DFT results

| crystal | space group | system | method | remark | substitution energy E_sub [eV] |
|---|---|---|---|---|---|
| Mo3SnS7Te | #156 | vanadium atom occupying a Mo lattice site (site 1 of 3), 1/9 substitution | HSE06 | doubtful: it includes the strain energy of another functional's geometry | 0.05 |
| GaAl6As7 | #146 | Se atom occupying an As lattice site (Se_{As}) (site 1 of 3), 1/28 substitution | LDA | doubtful: it includes the strain energy of another functional's geometry | 0.23 |
| stannite Cu2HgGeS4 | #121 | Ti atom occupying a Hg lattice site (Ti_{Hg}), 1/5 substitution | r2SCAN+D3(BJ)-ATM | - | -1.62 |
| Cs2LiBi | #63 | Te atom occupying a Bi lattice site (Te_{Bi}), 1/8 substitution | LDA | doubtful: it includes the strain energy of another functional's geometry | -1.01 |
| L21 TaCo2Al | - | Nb atom occupying an Al lattice site (Nb_{Al}), 1/8 substitution | PBEsol | - | 2.21 |
| ordered Hf0.25Zr0.75N | #123 | O atom occupying a N lattice site (O_{N}) (next to 6 Zr), 1/16 substitution | PBEsol | - | -1.35 |
| MgAuAg3 | #15 | Al atom occupying a Mg lattice site (Al_{Mg}), 1/6 substitution | r2SCAN | - | 0.55 |
| MgBi4O8 | #1 | Sn atom occupying a Bi lattice site (Sn_{Bi}) (site 3 of 4), 1/8 substitution | optB86b-vdW | doubtful: it includes the strain energy of another functional's geometry | -1.82 |
| beta-Y2Si2O7 | C2/m | La substituting for Y, 1 in 6 | PET-OMat-S (machine-learned potential) | - | 0.26 |
| MgLa2Zn4In3 | #21 | Au atom occupying an In lattice site (Au_{In}) (4-fold site), 1/9 substitution | PET-MAD-S 1.6 (machine-learned potential) | - | -0.06 |
| ScHf5C6 | #12 | vanadium atom occupying a Hf lattice site (site 1 of 3), 1/20 substitution | HSE06 | doubtful: it includes the strain energy of another functional's geometry | 1.31 |
| HfNbN2 | #187 | B atom occupying a N lattice site (B_{N}) (next to 3 Hf and 3 Nb), 1/24 substitution | SOGGA | - | 2.40 |
| Na4MoN2O2 | #2 | F atom occupying an O lattice site (F_{O}) (4-fold site), 1/8 substitution | r2SCAN | - | 0.32 |
| MgHf2Zr | #99 | Zn atom occupying a Mg lattice site (Zn_{Mg}), 1/9 substitution | r2SCAN | - | -0.25 |
| SrMg2CrN4 | #31 | P atom occupying a N lattice site (P_{N}) (site 1 of 3), 1/16 substitution | PBEsol | - | 1.13 |
| Pb5Sn2Se2Te5 | #8 | Ga atom occupying a Sn lattice site (Ga_{Sn}) (next to 3 Se and 3 Te), 1/6 substitution | optB88-vdW | doubtful: it includes the strain energy of another functional's geometry | 0.62 |
| zinc-blende gallium arsenide | #216 | Te atom occupying a Ga lattice site (Te_{Ga}), 1/27 substitution | HSE06 | doubtful: it includes the strain energy of another functional's geometry | 3.99 |
| Rb2MnSe2 | Ibam | K substituting for Rb, 1 in 12 | MACE-MPA-0 (machine-learned potential) | not the ground state | -0.01 |
| MgZn2-type KAg2 | - | Hf atom occupying a K lattice site (Hf_{K}), 1/12 substitution | r2SCAN | doubtful | 2.03 |
| Y3PbC | #221 | Bi atom occupying a Pb lattice site (Bi_{Pb}), 1/8 substitution | r2SCAN | - | 0.14 |
| Ac3O4I | P4/mmm | Se substituting for I, 1 in 4 | r2SCAN+D3(BJ)-ATM | - | 2.33 |
| Mg2Mo3O8 | P63mc | Zn substituting for Mo, 1 in 6 | r2SCAN+D3(BJ)-ATM | doubtful: a label or description may not fit the structure that was computed | 1.73 |
| Nb3ReSe8 | - | Bi atom occupying a Nb lattice site (Bi_{Nb}) (site 3 of 3) in a sheet, 1/9 substitution | MACE-MPA-0 (machine-learned potential) | - | 2.61 |
| double perovskite Ba2YSbO6 | - | Sn atom occupying a Sb lattice site (Sn_{Sb}), 1/4 substitution | PBEsol | - | 1.82 |
| LaNiGa3 | #107 | Ba atom occupying a La lattice site (Ba_{La}), 1/5 substitution | PBEsol | - | 1.40 |
| Mo2VSnS8 | #156 | Sb atom occupying a Mo lattice site (Sb_{Mo}) (site 1 of 2), 1/6 substitution | r2SCAN+rVV10 | - | 4.45 |
| chalcopyrite CuGaTe2 | I-42d | Fe substituting for Cu, 1 in 8 | r2SCAN+rVV10 | doubtful: it includes the strain energy of another functional's geometry | 0.84 |
| Ni6SiSb | #123 | Cu atom occupying a Si lattice site (Cu_{Si}), 1/4 substitution | r2SCAN | - | 1.71 |
| BaCrS2 | #129 | Fe atom occupying a Cr lattice site (Fe_{Cr}), 1/8 substitution | HSE06 | doubtful: it includes the strain energy of another functional's geometry | 0.36 |
| Ni6CuAl5 | #12 | Rh atom occupying a Ni lattice site (Rh_{Ni}) (next to 7 Al, 1 Cu and 6 Ni), 1/12 substitution | r2SCAN | - | -0.68 |
| CaCu2O3 | Pmmn | Zr substituting for Ca, 1 in 8 | PBEsol | - | -1.94 |
| mitrofanovite Pt3Te4 | - | Nb atom occupying a Pt lattice site (Nb_{Pt}) (next to 6 Te), 1/12 substitution | PBEsol | - | 1.27 |